[r2SCAN+rVV10] trigonal W₂Sn₃S₆Se₄ (P3m1): density = 6.138 g/cm³, mean distance to the nearest neighbour = 2.543 Å, lattice constant a = 3.570 Å, lattice constant c = 30.20 Å, mean distance from the W site to its 6 nearest neighbours = 2.526 Å
[GGA-PBEsol] γ-manganous sulfide, at 6 GPa (remark: not the ground state): density = 5.912 g/cm³, mean distance to the nearest neighbour = 2.124 Å, shortest distance from Mn to its first shell of neighbours = 2.124 Å, longest distance from Mn to its first shell of neighbours = 2.205 Å, change in volume = -42.48 % [experiment: MnS (wurtzite, P63mc) at ambient pressure: density 3.248 g/cm³]
[r²SCAN] orthorhombic Ti₂NbPt (Ama2): density = 9.778 g/cm³, mean distance to the nearest neighbour = 2.602 Å, lattice constant a = 5.091 Å, lattice constant b = 7.161 Å, lattice constant c = 7.150 Å, mean distance from the Nb site to its 14 nearest neighbours = 2.951 Å
[HSE] Pb3Hg2Zn3S8 (P3m1): density = 5.775 g/cm³, mean distance to the nearest neighbour = 2.512 Å, lattice constant a = 4.037 Å, lattice constant c = 30.06 Å, mean distance from the Pb site to its 4 nearest neighbours = 2.849 Å
[r²SCAN] orthorhombic SrAg₂Pd (Cmcm): density = 7.713 g/cm³, mean distance to the nearest neighbour = 2.822 Å, lattice constant a = 4.542 Å, lattice constant b = 10.31 Å, lattice constant c = 7.535 Å, mean distance from the Ag site to its 6 nearest neighbours = 2.925 Å
[HSE] cubic Cs₃LuF₆ (Fm-3m): density = 4.668 g/cm³, mean distance to the nearest neighbour = 2.487 Å, lattice constant a = 9.928 Å, mean distance from the Lu site to its 6 nearest neighbours = 2.142 Å
[HSE06+D3] α-elemental nitrogen (Pa-3), initial space group Pa-3: density = 1.091 g/cm³, mean distance to the nearest neighbour = 1.102 Å, shortest distance from N to another atom = 1.102 Å [experiment: density 1.02 g/cm³ (α, cubic, X-ray)]
[r2SCAN+D3(BJ)] trigonal ordered InFeS₀.₅Te₁.₅ (P3m1): density = 5.371 g/cm³, mean distance to the nearest neighbour = 2.527 Å, lattice constant a = 4.102 Å, lattice constant c = 16.04 Å, mean distance from the Fe site to its 4 nearest neighbours = 2.469 Å